Computed values

[DFT-r2SCAN] rhombohedral Zn₄HgZr₅ (R-3m): magnetization M = 0.00 μB per atom
[DFT-r2SCAN] monoclinic RuSrOF₄ (C2/c): current spin polarization along the optimal direction = 0.0 %, maximum altermagnetic spin splitting = 0.00 eV, mean altermagnetic spin-splitting energy ⟨ΔE⟩ = 0.000 eV, energy of the lowest non-altermagnetic order relative to the lowest altermagnetic order = -0.4 meV per magnetic atom
[DFT-HSE06] NaLi5O3 (Amm2): calculated energy band gap = 5.56 eV
[DFT-r2SCAN] tetragonal Ni₂Rb₃Cs₄F₁₁ (I4/mmm): magnetization M = 0.00 μB per atom
[r2SCAN+U+rVV10] Cr2SiO4 (Fddd): largest site-resolved magnetic moment = 2.98 μ_B, μ_0M_s = 0.00 T, min(E_non-FM) − E_FM = -154 meV per magnetic atom
[DFT-r2SCAN] orthorhombic FeMnLiO₃ (C222₁): V/N = 11.5 Å³ per atom
[DFT-r2SCAN] orthorhombic Zn₂Ca (Imma): magnetization M = 0.00 μB per atom
[DFT-r2SCAN] orthorhombic Cu₈Tl₃S₇ (Pmm2): volumetric mass density = 6.64 g cm⁻³, decomposition energy (negative if stable) = 18 meV per atom, cohesive energy (E_coh) = 3.54 eV/atom, density of states at the Fermi level = 0.55 per eV per atom
[DFT-r2SCAN] BaY2F8 (C2/m): bulk modulus B = 89 GPa
[r2SCAN+rVV10] Ba3Sb2 (P-3m1): V/N = 44.0 Å³ per atom
[HSEsol] K2CdSnS4 (I-42m): V/N = 24.8 Å³ per atom
[r2SCAN+U] double perovskite MnNiTl₂O₆: volumetric mass density = 9.34 g cm⁻³, decomposition energy (negative if stable) = 25 meV per atom